Computed values

Formula	Symmetry	System	Theory	Energy relative to the unstrained cell [meV/atom]	Mean in-plane stress, positive in tension [GPa]
InAl2N3	Cm	(010)-plane biaxial strain: +2%	PBEsol	10.21	6.857